{"compound": "elemental silicon (Si)", "space_group": "Ia-3, No. 206", "system": "+1.8% shear deformation between [001] and [110]", "method": "SCC-DFTB (tight binding)", "calculated band gap [eV]": 0.0, "expt.": "unstrained Si (BC8, Ia-3): band gap 0.03 eV (direct)"}
{"compound": "AlZr6O", "space_group": "R-3, No. 148", "method": "PBEsol", "electronic density of states near the Fermi level (within about 0.2 eV) [states/eV per atom]": 0.922, "G_H [GPa]": 40.55, "E_VRH [GPa]": 108.9, "single-crystal elastic constant C11 [GPa]": 175.7, "single-crystal elastic constant C12 [GPa]": 81.36, "single-crystal elastic constant C13 [GPa]": 80.49}